Computed values

Within r²SCAN, a Zn atom (bonded to 3 O; 3.88 Å from the defect) at an O vacancy holding one H (charge -1; as H on metal; the missing O was bonded to 1 Ga and 2 Zn; nearest metals Zn at 1.6 Å, Ga at 1.7 Å, Zn at 2.1 Å, Zn at 2.8 Å and Zn at 3.7 Å) in amorphous InGaZnO4 of low density (5.24 g/cm³) (remark: not checked against measurements; a learned potential made the glass; it may ionize in a larger cell; metals trap two of the electrons, and in HSE06 such forms are almost never as stable as charge +1; without the cell's charged background, about 0.2 eV higher per unit of positive charge; with the core hole its sign may differ) is found to have an initial-state Zn 1s core-level binding energy shift relative to the Zn average in the defect-free film of 0.26 eV and an initial-state chemical shift of the Zn 1s XPS binding energy from the same atom's defect-free value of 0.06 eV.